rhombohedral Zr3Mo3N4 (R32), vanadium-for-zirconium substitution, 1 of 12 replaced by DFT-HSE06 => electronic DOS in a window of about ±0.4 eV centered on the Fermi energy 0.382 states/eV per atom
tetragonal Ta3As (I-4) by DFT-HSE06 => electronic DOS in a window of about ±0.4 eV centered on the Fermi energy 0.424 states/eV per atom
trigonal Au2In6Sn (P-3m1), neutral v(Sn), supercell of 36 atoms by DFT-r2SCAN => electronic DOS in a window of about ±0.4 eV centered on the Fermi energy 0.371 states/eV per atom
SiGe17C2 (Cm), middle pair by GFN1-xTB (tight binding) => electronic DOS in a window of about ±0.4 eV centered on the Fermi energy 0.180 states/eV per atom
monoclinic RuCo2Ni3Al6 (P2/m) by DFT-PBEsol => electronic DOS in a window of about ±0.4 eV centered on the Fermi energy 0.432 states/eV per atom, degree of spin polarisation around EF 3.97 %, maximum spin magnetic moment on a single atom 0.270 μ_B
tetragonal MgLaPdSi2 (I-4m2), Sn(Si), 1 of 10 replaced by BEEF-vdW => electronic DOS in a window of about ±0.4 eV centered on the Fermi energy 0.284 states/eV per atom
monoclinic HfTa4VC4 (P2/m), neutral Va(C) (next to 2 Hf, 3 Ta and 1 V), supercell of 30 atoms by DFT-r2SCAN => electronic DOS in a window of about ±0.4 eV centered on the Fermi energy 0.374 states/eV per atom
orthorhombic Sr2Ni3 (110) surface (Cmce), t_film = 4.5 Å by DFT (LDA) => electronic DOS in a window of about ±0.4 eV centered on the Fermi energy 1.329 states/eV per atom
Fe2TlS2 (I4/mmm), Ni substituting for Fe, 1 in 10 by DFT (LDA) => electronic DOS in a window of about ±0.4 eV centered on the Fermi energy 0.694 states/eV per atom
orthorhombic Nb5VIrAu (Pmm2) by DFT-r2SCAN => electronic DOS in a window of about ±0.4 eV centered on the Fermi energy 0.933 states/eV per atom, G_VRH 90.95 GPa, VRH-averaged elastic modulus E 239.1 GPa, enthalpy of mixing ΔH_mix from the Pm-3 end members V6IrAu and Nb6IrAu 29.61 meV/atom, polycrystalline Poisson's ratio ν (Hill average) 0.314, longitudinal wave speed cL in a polycrystal 5.485 km/s
cubic ZrCrNi4 (F-43m) by DFT-PBEsol (remark: not the ground state) => electronic DOS in a window of about ±0.4 eV centered on the Fermi energy 1.055 states/eV per atom, degree of spin polarisation around EF 11.65 %, maximum spin magnetic moment on a single atom 3.247 μ_B
Ti3Cu2Al (P4/mmm) by OFR2 => electronic DOS in a window of about ±0.4 eV centered on the Fermi energy 1.051 states/eV per atom
LaGa2 (Fd-3m), Pb substituting for Ga, 25% Pb by AM05 => electronic DOS in a window of about ±0.4 eV centered on the Fermi energy 0.524 states/eV per atom
hexagonal Pt2B (P6_3/mmc), Au(Pt), 1 of 16 replaced by rVV10 => electronic DOS in a window of about ±0.4 eV centered on the Fermi energy 0.486 states/eV per atom
orthorhombic HfMoS2TeSe (Imm2) by DFT-PBEsol => electronic DOS in a window of about ±0.4 eV centered on the Fermi energy 0.580 states/eV per atom, enthalpy of mixing ΔH_mix from the Imm2 end members Hf2S2TeSe and Mo2S2TeSe 87.97 meV/atom
orthorhombic PtAgF4 (Fmmm), Ir(Pt), 1 of 4 replaced by DFT-HSE06 (remark: doubtful: it relaxed to a cell whose proportions differ from the given one's by over 8%) => electronic DOS in a window of about ±0.4 eV centered on the Fermi energy 0.014 states/eV per atom, net μ_spin per cell 5 μ_B, maximum spin magnetic moment on a single atom 1.286 μ_B
tetragonal Y2Sn3Sb (I4_1/amd) by DFT-r2SCAN => electronic DOS in a window of about ±0.4 eV centered on the Fermi energy 0.348 states/eV per atom
hexagonal RuCo3 (P-6m2), neutral Ru(Co) (next to 9 Co and 3 Ru), supercell of 36 atoms by BEEF-vdW => electronic DOS in a window of about ±0.4 eV centered on the Fermi energy 1.169 states/eV per atom, degree of spin polarisation around EF -20.36 %, net μ_spin per cell 37.66 μ_B, maximum spin magnetic moment on a single atom 1.701 μ_B
rhombohedral Hf2S3 (R-3) by mBEEF => electronic DOS in a window of about ±0.4 eV centered on the Fermi energy 0.367 states/eV per atom
rhombohedral Sn3Si5C6Ge2 (R3m), N(C) (site 3 of 6), 16.7% N-doped by DFT (LDA) => electronic DOS in a window of about ±0.4 eV centered on the Fermi energy 0.209 states/eV per atom
tetragonal V2RhGa (I4/mmm), Zn(Ga), 1 of 8 replaced by r2SCAN+SOC => electronic DOS in a window of about ±0.4 eV centered on the Fermi energy 0.686 states/eV per atom
tetragonal HfFeAl5 (P4/mmm), Mo(Fe), 1 of 4 replaced by HSEsol => electronic DOS in a window of about ±0.4 eV centered on the Fermi energy 0.333 states/eV per atom
hexagonal ScMn6Ge6 (P6/mmm), As(Ge) (site 3 of 3), 1 of 18 replaced by DFT-HSE06 => electronic DOS in a window of about ±0.4 eV centered on the Fermi energy 0.408 states/eV per atom, degree of spin polarisation around EF -33.91 %, net μ_spin per cell 52.8 μ_B, maximum spin magnetic moment on a single atom 3.361 μ_B
monoclinic PtCuAl4 (C2/m) by r2SCAN+SOC => electronic DOS in a window of about ±0.4 eV centered on the Fermi energy 0.327 states/eV per atom